Formula, Space group, Case, Method, Remark, Result
cesium silver gallium chloride Cs2AgGaCl6, P-3m1, +1.6% strain applied along the [0001] axis, SevenNet-l3i5+D3(BJ) (machine-learned potential), without LO-TO splitting, highest Γ-point phonon frequency 257 cm^-1
Fe3InO6, R3, -, PET-OMat-S (machine-learned potential), without LO-TO splitting, highest Γ-point phonon frequency 613 cm^-1
ZrSiN2O, Cm, -, MACE-MPA-0 (machine-learned potential), -, compression modulus 87 GPa
Cu2CdSnO4, C2/m, +1% biaxial strain in the (001) plane, PET-MAD-S 1.6 (machine-learned potential), -, total energy per atom referenced to zero strain 2.087 meV/atom; average in-plane stress (tensile positive) 2.355 GPa